TiAl(101) on SnO2(100) (rutile structure) by r2SCAN+rVV10 (remark: the interface didn't stay intact) → metal–substrate distance 1.07 angstrom
Ag(111) on B2O3(01−11) (trigonal boria structure) by r2SCAN+rVV10 → metal–substrate distance 2.66 angstrom
film of Sr (111) on AlN (101̄0) (wurtzite structure) by r2SCAN+rVV10 → metal–substrate distance 2.09 angstrom
film of NiAl (110) on ZrO₂ (210) (polar orthorhombic hafnia structure) by r2SCAN+rVV10 → metal–substrate distance 1.82 angstrom
film of Al (001) on Al-terminated V₂AlC (0001) (211 MAX structure) by r2SCAN+rVV10 → metal–substrate distance 2.25 angstrom
Ti(0001) on AlF3(11−20) (rhombohedral trifluoride structure) by r2SCAN+rVV10 (remark: the interface didn't stay intact) → metal–substrate distance 1.24 angstrom
film of V (110) on Li-terminated LiAlO₂ (101) (γ-LiAlO2 structure) by r2SCAN+rVV10 → metal–substrate distance 1.60 angstrom
film of Ta (110) on TiO₂ (101) (rutile structure) by r2SCAN+rVV10 → metal–substrate distance 1.43 angstrom